{"compound": "KAuS", "space_group": "Cmcm, orthorhombic", "method": "r2SCAN+rVV10", "density [g/cc]": 5.02, "atomization energy per atom [eV per atom]": 3.37}
{"compound": "Li5Sn2", "space_group": "R-3m, rhombohedral", "method": "r²SCAN", "ratio of the second-largest to the largest principal plasma energy": 1, "solar absorptivity of a planar surface [%]": 54, "visible light transmittance of a film 10 nm thick [%]": 34, "−ε_1/ε_2 at 800 nm": 0.00, "reflectance R at λ = 800 nm [%]": 39, "absolute reflectance anisotropy between polarizations at 800 nm [points]": 14}